DFT-PBE run on InMg3 (space group Fm-3m) finished: net magnetic moment μ = 0.00 μB per atom
DFT (r2SCAN) run on LiSbSr (space group Pnma) (remark: without LO-TO splitting) finished: highest Γ-point phonon frequency = 332 cm⁻¹
optB86b-vdW run on AsAuGe (space group R3m) finished: enthalpy of formation = 0.04 eV per atom
DFT (r2SCAN) run on Ba4NiPtAu2 (space group Pmm2) finished: density = 7.84 g/cm^3, decomposition energy (negative if stable) = 99 meV/atom, cohesive energy of the solid = 3.73 eV per atom, DOS(EF) = 0.63 per eV per atom
DFT (r2SCAN) run on Br2O6V2Zr (space group P-3m1) finished: cell volume per atom = 18.8 Å^3/atom
DFT (r2SCAN) run on monoclinic O6SbScSr2 (remark: without LO-TO splitting) finished: highest Γ-point phonon frequency = 778 cm⁻¹
r2SCAN+rVV10 run on HIIn2Se3 (space group Cm) finished: computed minimum direct band gap = 1.43 eV
r2SCAN, averaged at 300 K run on chalcopyrite AlCuS2 finished: average hole effective mass = 1.53 mₑ [experiment: hole mass 1.1 m_e (single crystal, heavy holes, topmost valence band V1, from exciton translation mass 1.0-1.3, exciton reflectivity analysis)]
hybrid DFT (HSE06) run on KO2Rb (space group P-62m) finished: computed E_gap = 3.82 eV
DFT-PBEsol run on Hf2Si (space group I4/mcm), compare: elements finished: volume V from the PBE functional revised for solids (PBEsol) = 18.16 Å^3/atom, PBEsol formation enthalpy ΔHf at 0 K = -0.796 eV per atom [experiment: formation enthalpy -188.3 kJ/mol]
r2SCAN+rVV10 run on AuKTe2 (space group C2/m) finished: cell volume per atom = 36.1 Å^3/atom
r2SCAN, Reuss's bound at 300 K run on CaB2C4 (space group Amm2) finished: bulk modulus in the Reuss approximation at T = 300 K from the r2SCAN meta-GGA = 112.9 GPa
r2SCAN+rVV10 run on CsCuMnTe2 (space group I-4m2) finished: largest atomic magnetic moment = 4.18 μB, saturation magnetic polarisation Js = 0.00 T, energy by which FM order is favored over the best competing order = -121 meV per magnetic atom
DFT-PBE run on B2CNb2 (space group R-3m) finished: enthalpy of formation = -0.65 eV per atom
r2SCAN with independent particles and HSE06's gap, at 589 nm run on RbBr3 (space group Pnnm) finished: birefringence Δn at 589 nm for a photon energy below the direct gap = 0.713, real part of the refractive index at 589 nm (provided the direct gap exceeds the photon energy) = 2.09
DFT (r2SCAN) run on InLa3O6 (space group Cmc2_1) finished: cell volume per atom = 16.5 Å^3/atom
hybrid DFT (HSE06) run on Sr3PbS4 (space group P4/mmm) finished: computed minimum direct band gap = 1.97 eV, computed band gap with SOC = 1.47 eV
r2SCAN+rVV10 run on KNaTe (space group Pnma) finished: lowest optical phonon frequency = 46 cm⁻¹, maximum zone-center phonon frequency with LO-TO splitting = 191 cm⁻¹, vibrational frequency of sodium moving in phase with its own copies = 155 cm⁻¹
DFT (r2SCAN) run on LiO2Tl (space group Fd-3m) finished: net magnetic moment μ = 0.00 μB per atom
DFT (r2SCAN) run on AlNaSSe (space group Cc) finished: cell volume per atom = 24.3 Å^3/atom
DFT-PBEsol run on CTlZr2 MAX phase finished: electrical resistivity at 300 K = 14.0 uOhm cm
r2SCAN+rVV10 run on RbIn3Ga2Te8 (space group C2/m) finished: density = 5.67 g/cm^3, decomposition energy (negative if stable) = 28 meV/atom, cohesive energy of the solid = 3.00 eV per atom
r2SCAN+rVV10 run on Cs3VO4 (space group Imm2) finished: density = 4.62 g/cm^3, decomposition energy (negative if stable) = 38 meV/atom, cohesive energy of the solid = 4.71 eV per atom
DFT-PBE run on Ag2Au2Ba3Li2 (space group I4/mmm) finished: computed E_gap = 0.00 eV